Calculations on Pb2SnGeP4 (space group #82) (in the unit cell of Cd2SnGeP4) with PET-MAD-S 1.6 (machine-learned potential) yield a lowest optical phonon frequency at Γ (imaginary shown as negative) of -92.93 cm^-1.
With PET-OMAD-S (machine-learned potential), we obtain for Ca3Pt4Zn (space group #139) a lowest optical phonon frequency at Γ (imaginary shown as negative) of 58.77 cm^-1.